DFT results

RuO4 adsorbed on bare cubic TaN(100), distorted, coverage 0.65 per nm², intact
functional: r²SCAN+rVV10
remark: partly dissociated, with a bond stretched by over 18%; the thin slab distorts; the surface is metastable, as it has a lower form; a bond of the surface opens
shortest bond from adsorbate Ru to surface N: 2.56 Å
shortest bond from adsorbate O to surface Ta: 1.81 Å
largest change in Ru-O bond length on adsorption: 0.389 Å

bare Mo(110) versus amorphous Si3N4 with 4.3 NH2 and 4.3 NH per nm², initial uptake of MoCl5 after the inhibitor hexafluoroacetylacetone (enol) (100 Pa; a full layer wherever it stays), precursor at 10 Pa
functional: transition-state theory on r²SCAN+rVV10 (no better than guessing on published processes)
remark: this method missed its lab check on sticking probabilities; first steps on ideal surfaces, not a film's selectivity; one patch of a glass that a learned potential made; the limits are for a further step that takes 1 s or no time; the slab has a lower form; this approach missed its lab check on selectivity; uptake on Mo(110) is rough; uptake on Si3N4 is rough
lower limit of log10 of the uptake rate on Mo(110) over that on Si3N4 (400 °C): 0.8
lower limit of log10 of the uptake rate on Mo(110) over that on Si3N4 (550 °C): -1.7
upper limit of log10 of the uptake rate on Mo(110) over that on Si3N4 (400 °C): 3.3
upper limit of log10 of the uptake rate on Mo(110) over that on Si3N4 (550 °C): 2.8

clean TiN(100) surface, reaction Mo(MeCp)(CO)2(NO) → O* + C8H7MoNO2* (Mo(MeCp)(CO)2(NO) = dicarbonyl(methylcyclopentadienyl)(nitrosyl)molybdenum) at a full inhibitor layer of butanethiol (bound by BuSH → C4H9S* + ½ H2; 5.6 per nm²), less one molecule per cell,, 1.78 nm² cell, gas at 10 Pa
functional: transition-state theory on r²SCAN+rVV10
remark: not checked against measurements; an unconfirmed saddle; the reference layer relaxed to a lower form; with estimated vibrations
Arrhenius activation energy of the reaction from the adsorbed state (250 °C): 1.78 eV
log10 of the prefactor of the reaction from the adsorbed state in s⁻¹ (250 °C): 10.5
log10 of the rate constant of the reaction from the adsorbed state in s⁻¹ (250 °C): -6.7
log10 of the reverse rate constant in s⁻¹ (250 °C): -0.2
log10 of the forward rate per site in s⁻¹, ignoring the reverse reaction (250 °C): -15.9

amorphous SiO2 surface bearing 4.1 OH per square nanometer, etch step (*O)3Si(OH) + HCOOH(g) → (*O)2Si(OCHO)(OH) + *OH (HCOOH breaking the Si-O back bond), at the Si that starts bonded to O at 1.59, O at 1.62, O at 1.64 and O at 1.65 Å, whose 1.62 Å bond breaks, 1.45 nm² cell
functional: transition-state theory on r²SCAN+rVV10
remark: this method missed its lab check on barriers; one patch of a glass that a learned potential made; one site of one small amorphous model; the saddle may be that of another motion; the surface is metastable, as it has a lower form
log10 of the rate of crossing the barrier in s⁻¹ (from the gas at 1 Torr, per free site, 250 °C): -3.8
log10 of the rate of crossing the barrier in s⁻¹ (from the gas at 1 Torr, per free site, 600 °C): -1.7
log10 of the rate constant of crossing the barrier in s⁻¹ (from the adsorbed state, 25 °C): -10.6
log10 of the rate constant of crossing the barrier in s⁻¹ (from the adsorbed state, 250 °C): -0.8
log10 of the rate constant of crossing the barrier in s⁻¹ (from the adsorbed state, 600 °C): 4.5

SiC adsorbed on Mo(321)
functional: r²SCAN+rVV10//rev-vdW-DF2
remark: the same calculation in rev-vdW-DF2 missed its lab check
formation energy (against CH4(g), SiH4(g) and H2(g)): -0.84 eV

Si, substitutional Te dopant, net spin 1 μB at charge +1 and 0 μB at charge 0
functional: HISS + one-dimensional multiphonon theory with HSE06 coupling
remark: from an extrapolated curve; other routes probably dominate; such values missed their lab check badly, and real capture can be far faster
direct multiphonon capture cross-section at 300 K (electron capture at charge +1): 6e-15 cm²

(2×2)-O_fcc/Ir(111) at θ_O = 0.25, O atom (in C2H3O; bonded to C, and to Ir of the surface) of reacted acetic acid (split into C2H3O (on Ir and O) and OH (on Ir)), coverage 0.98 per nm²
functional: r²SCAN ΔSCF on r²SCAN+rVV10 geometries
remark: other products may be lower
core-level O 1s binding energy (from the Fermi level, calibrated to one measured line): 531.17 eV

amorphous InGaZnO4, O atom (bonded to 2 In and 2 Zn; 3.69 Å from the defect) at an O vacancy (charge 0; the missing O was bonded to 3 In and 1 Zn; nearest metals Zn at 1.6 Å, In at 2.0 Å, In at 2.3 Å, In at 2.5 Å and Zn at 3.0 Å)
functional: LAK on r²SCAN geometries
remark: such values missed their lab check; a learned potential made the glass
quadrupole coupling C_Q of ¹⁷O: -2.86 MHz

BO on the Si-terminated (10-12) surface of TaSi2
functional: rev-vdW-DF2
net Bader charge on the adsorbate: -1.23 e
work function change on adsorption (one adsorbate per 1.53 nm²): -0.08 eV
highest harmonic wavenumber of the adsorbate: 1140 cm-1

amorphous Ga-Zn oxide (Ga:Zn = 5:1), O atom (neighbours Ga at 1.81 Å (which has 4 O), Zn at 1.90 Å (4 O), Zn at 1.97 Å (5 O); 2.46 Å from the defect) at an O vacancy holding two H (charge +1; as unbonded H and H on metal; the missing O was bonded to 3 Ga; nearest metals Ga at 1.7 Å, Ga at 2.1 Å, Ga at 2.5 Å, Ga at 3.0 Å and Ga at 3.4 Å)
functional: DFT-r2SCAN
remark: a learned potential made the glass; this form is never the stable one in HSE06
isotropic ¹⁷O hyperfine coupling: -20.7 MHz
principal ¹⁷O hyperfine value (smallest in size): -10.0 MHz
principal ¹⁷O hyperfine value (middle in size): -10.1 MHz
principal ¹⁷O hyperfine value (largest in size): -42.1 MHz

gaseous SnMe(OH)2, name: dihydroxo(methyl)tin
functional: PBE0-D3(BJ)//ωB97X-D3(BJ)
remark: not checked against measurements
vertical ionization energy: 8.15 eV
adiabatic ionization energy: 7.21 eV
vertical electron affinity: 1.56 eV
adiabatic electron affinity: 2.16 eV
anion vertical detachment energy: 2.63 eV

aqueous conversion of [Zr(C2H2O3)(OH)2(H2O)3] (distorted pentagonal bipyramidal, singlet, ligand bound by 1 alcohol O and 1 carboxyl O) to [Zr(C2H2O3)(OH)2(H2O)2] (octahedral, singlet, ligand bound by 1 alcohol O and 1 carboxyl O), balanced by liquid water; ligand, in any protonation state: glycolate
functional: r²SCAN-D4/SMD//B3LYP-D4 with no outer waters
remark: not checked against measurements
standard Gibbs energy change at 25 °C: -9.7 kJ/mol

4H-CSi, O–O defect pair (O(C)–O(i)), 4H polytype, charge 0, C1 but nearly Cs symmetry, atom: one of the defect's two O, with 2 Si as neighbours
functional: DFT-r2SCAN
single-atom (Einstein) wavenumber (stiffest axis, with all other atoms held): 998 cm-1
single-atom (Einstein) wavenumber (middle axis, with all other atoms held): 536 cm-1
single-atom (Einstein) wavenumber (softest axis, with all other atoms held): 316 cm-1

CH2CHCHCO* + O* -> CHCHCHCO* + OH* on Ru (0001)
functional: harmonic transition-state theory on rev-vdW-DF2
remark: this method missed its lab check on barriers
log10 of the forward rate constant in s⁻¹ (200 °C, per site at unit coverages): -2.4
log10 of the forward rate constant in s⁻¹ (300 °C, per site at unit coverages): 0.3
log10 of the forward rate constant in s⁻¹ (400 °C, per site at unit coverages): 2.2
log10 of the backward rate constant in s⁻¹ (300 °C, per site at unit coverages): 2.7

the gas-phase reaction [BH2Br]2 → 2 BH2Br
functional: a collision-limit estimate on ωB97M-V//PBE0-D3(BJ)
remark: not checked against measurements
log10 of an upper bound on the high-pressure rate constant in s⁻¹ (200 °C): 8.3
log10 of an upper bound on the high-pressure rate constant in s⁻¹ (300 °C): 10.1
log10 of an upper bound on the high-pressure rate constant in s⁻¹ (400 °C): 11.3

a-SiCN:H with 39 at.% H (modeled as Si36N22C28H54), reaction Si-N + NH3 → Si-NH2 + H-N of one molecule with one Si-N bond, at one 1.72 Å bond picked as typical, with the attacked Si bonded to 2 N and 2 C, and the leaving N to 3 Si at angles of 113° and 121° to the bond
functional: PBE0-D3(BJ) on r²SCAN+rVV10 geometries
remark: the glass is a bond-switching model; the attacked bond doesn't fully break; a higher saddle may lie on the way
theoretical gap of the cell at Γ (at the transition state): 5.38 eV

F-containing amorphous HfO2 (restructured, HF uptake of 6.7 molecules nm⁻²), reaction HF(g) → HF(surface, split or whole), 1.20 nm² cell
functional: r²SCAN+rVV10
remark: not checked against measurements; a rebuilt layer, which a real surface needn't reach; one patch of a glass that a learned potential made
mean reaction energy (from zero up to this coverage): -1.32 eV
mean reaction energy (from 5.0 per nm² up to this coverage): -1.30 eV

Bi5 cluster adsorbed on clean alpha-Al2O3(0001), unreacted with the surface
functional: r²SCAN+rVV10
remark: this method missed its lab check; the flat form isn't level
energy of the heaped or upright form less the flat-lying form: -0.04 eV

He + Zn system (two neutral atoms in free space), lowest electronic state found, spin-unrestricted
functional: scalar-relativistic r²SCAN
expectation value of S² (1.2 Å apart): 0.00
expectation value of S² (1.3 Å apart): 0.00
expectation value of S² (1.4 Å apart): 0.00
expectation value of S² (1.5 Å apart): 0.00
expectation value of S² (1.6 Å apart): 0.00
expectation value of S² (1.8 Å apart): 0.00

an isolated pair of neutral Ta and Pt atoms, lowest electronic state found, spin-unrestricted
functional: scalar-relativistic ωB97M-V
remark: unlike r2SCAN's
net number of unpaired spins (1.4 Å apart): 1

rearranged clean β-Ga2O3(010) + 15.3 adsorbed HF per nm², 1.37 nm² cell
functional: r²SCAN+rVV10
remark: a rebuilt layer, which a real surface needn't reach
mean Bader charge before the modification (lifted surface O bonded to 2 H of the added atoms): -1.29 e
mean Bader charge after the modification (lifted surface O bonded to 2 H of the added atoms): -1.19 e

a-Si3N4 with an areal density of 4.3 per nm² for NH2 and 4.3 per nm² for NH, reaction N-H* + MoCl5 → N-MoCl4* + HCl at a full inhibitor layer of 1,2,4-triazole (bound by triazole + NH2* → C2H2N3* + NH3; 3.4 per nm²), 1.16 nm² cell, gas at 10 Pa
functional: transition-state theory on HSE06-D3(BJ)//r²SCAN+rVV10
remark: not checked against measurements; its edge-sharing tetrahedra may be unusually reactive; one patch of a glass that a learned potential made; the slab has a lower form; with estimated vibrations
log10 of the rate constant of the reaction from the adsorbed state in s⁻¹ (400 °C): -9.0

dissociation of adsorbed TiF4 into adsorbed TiF3 and F on the Si-terminated (111) surface of C54-phase TiSi2 with 8.8 preadsorbed Si atoms per nm², 1.36 nm² cell
functional: r²SCAN+rVV10//rev-vdW-DF2
remark: the same calculation in rev-vdW-DF2 missed its lab check on clean surfaces' barriers; DFT didn't follow the whole path; the saddle is mainly another motion than the bond's breaking
activation barrier from the adsorbed reactant: 0.53 eV
reverse activation barrier from the separately adsorbed products: 0.70 eV
energy of the transition state relative to the gas-phase reactant: 0.19 eV
energy of the transition state less that on the clean surface, both relative to the gas: 0.31 eV

RuAl(110) with 1.0 Br per nm² on its terrace, etch step *AlBr + *Br → AlBr2(g) (the Al is an adatom, and takes Br from the terrace), 1.00 nm² cell
functional: RPBE//r²SCAN+rVV10
remark: not checked against measurements; its electronic state is in doubt; r2SCAN+rVV10's magnetism here may be an artefact; the open-shell product is less sure
reaction energy (to the separated products): 3.04 eV
desorption energy of the gaseous product: 2.72 eV